DFT results

Al4GeO8 (C2/m), interstitial H, in the growth that favours it most by r2SCAN with HSE06 band edges → formation energy (charge +1, Fermi level at VBM) -2.08 eV, formation energy (charge -1, Fermi level at VBM) 6.88 eV
chalcostibite CuSbS2, antimony-site tin, optimal growth conditions for forming the defect by r2SCAN+rVV10 with HSE06 band edges → formation energy (charge 0, Fermi level at VBM) 1.01 eV, formation energy (charge -1, Fermi level at VBM) 1.04 eV
α-AlCaF5, fluorine vacancy, Wyckoff site 8f, x = 0.22, y = 0.02, z = 0.61, optimal growth conditions for forming this defect by r2SCAN with HSE06 band edges → formation energy (charge +1, Fermi level at VBM) -5.27 eV, formation energy (charge 0, Fermi level at VBM) 1.86 eV, formation energy (charge -1, Fermi level at VBM) 10.01 eV
Ga2CuAgSe4 (#82), gallium-site magnesium, defect at 2d (0, 0.5, 0.75), synthesis conditions under which it forms most readily by r2SCAN with HSE06 band edges → formation energy (charge 0, Fermi level at VBM) 0.79 eV, formation energy (charge -1, Fermi level at VBM) 0.84 eV